- amorphous 50.4La2O3–17.6Al2O3–31.9HfO2 (mol%): r2SCAN with HSE06's shift (remark: a learned potential made the glass) calculated Tauc gap 5.440 eV, refractive index at 633 nm 2.001
- amorphous 63.9Ta2O5–27.9TiO2–8.2SiO2 (mol%): r2SCAN+rVV10 (remark: a learned potential made the glass) harmonic heat capacity (100 K) 0.139 J/(g K), harmonic heat capacity (150 K) 0.206 J/(g K), harmonic heat capacity (200 K) 0.257 J/(g K), harmonic heat capacity (250 K) 0.297 J/(g K), harmonic heat capacity (300 K) 0.327 J/(g K), harmonic heat capacity (400 K) 0.367 J/(g K)
- amorphous B66H34 (mass density 1.306 g cm⁻³): r2SCAN+rVV10 (remark: a learned potential made the glass) Young's modulus 55.569 GPa, mean coordination 6.069, mean bond length 1.793 Å, formation energy 0.045 eV/atom, pressure -1.834 GPa
- amorphous 42.2HfO2–20.5Lu2O3–37.3ZrO2 (mol%): r2SCAN+rVV10 (remark: a learned potential made the glass) electronic dielectric constant 4.30, static dielectric constant 19.6
- amorphous Zr33.33O66.67, Re replacing Zr (Re_Zr), mean of the individual site values: HSE06 (remark: this method failed its lab check; a learned potential made the glass) transition level above valence band (+3/+2) 1.73 eV, transition level below conduction band (+3/+2) 3.48 eV, transition level above valence band (+2/+1) 2.61 eV, transition level below conduction band (+2/+1) 2.60 eV, transition level above valence band (+1/0) 3.07 eV, transition level below conduction band (+1/0) 2.14 eV
- amorphous Sn11Te89: r2SCAN+rVV10 (remark: a learned potential made the glass; this method failed its lab check; its conductivities tend to be low) Allen-Feldman thermal conductivity (600 K) 0.161 W/(m K)
- amorphous HfO2, interstitial Cu, mean over sites, Fermi level at the valence band's top, against fcc Cu: r2SCAN (remark: the same calculation in HSE06 failed its lab check; a learned potential made the glass) formation energy (charge +3) -2.55 eV, formation energy (charge +2) -2.34 eV, formation energy (charge +1) -1.05 eV, formation energy (charge 0) 2.93 eV, formation energy (charge -1) 6.16 eV
- amorphous 85.1SiO2–14.9Al2O3 (mol%): r2SCAN with HSE06's shift (remark: a learned potential made the glass) calculated Tauc gap 6.631 eV, refractive index at 633 nm 1.497